Simulation summary

Na3ClI2 (P-3m1, no. 164) by HSE06@PBE => calculated smallest valence-to-conduction band gap at the same k-point 4.184 eV
Ge2Y2Te5 (P-3m1, no. 164), -1.5% uniaxial strain along [1-100] by GLLB-SC => calculated smallest valence-to-conduction band gap at the same k-point 1.476 eV